Calculated properties

Crystal & Method & Rh–N bond length in the adsorbate [Å] \\
\hline
Rh(CH3NC(CH2)NCH3) adsorbed on Si-terminated MnP-type RhSi(011) (axes b < a < c) & rev-vdW-DF2 & 2.11 \\